compound	symmetry	system	method	remark	surface energy [J/m²]
PdAu2In	I-4m2	(100) face, 6.2-Å-thick slab	HSE06	doubtful: it includes the strain energy of another functional's geometry	1.04
TiNiAl2	Cmcm	(001) face, 9.4-Å-thick slab	r2SCAN+rVV10	-	2.53
Mn2Fe4Ni	R-3m	(11-20) face, 4.8-Å-thick slab	PET-OMat-S (machine-learned potential)	-	2.55
Ag8Cu	R-3	(0001) face, 13.8-Å-thick slab	PET-MAD-S 1.6 (machine-learned potential)	-	0.91
CoTe2	C2/m	(110) face, 10.0-Å-thick slab	PBEsol	-	0.91
Sc2V2O7	C2/m	(010) surface, 13.3 Å film	r2SCAN+D3(BJ)	-	1.61
ScNbSi	P4/nmm	(100) surface, 9.6 Å film	PBEsol	-	2.16
CaZnSi	P6_3/mmc	(11-20) face, 10.4-Å-thick slab	SevenNet-0 (machine-learned potential)	-	0.97